Calculations on ZrTi3Si3Ge (Pm, monoclinic) (+1.2% biaxial strain parallel to (001)) with r²SCAN yield a longest distance from Zr to its first shell of neighbours of 2.941 Å and a strain normal to the (001) plane of -0.995 %. With PBEsol, we obtain for ZrNbSi2 (Pmmm, orthorhombic) a longest distance from Zr to its first shell of neighbours of 3.010 Å. With r2SCAN+D3(BJ), we obtain for ZrCl4 (P2/c, monoclinic) (at 2 GPa) a longest distance from Zr to its first shell of neighbours of 2.650 Å and a change in volume of -9.696 %. With PBEsol, we obtain for Ce3ZrO8 (C2/m, monoclinic) (at 20 GPa) a longest distance from Zr to its first shell of neighbours of 2.199 Å and a change in volume of -7.835 %.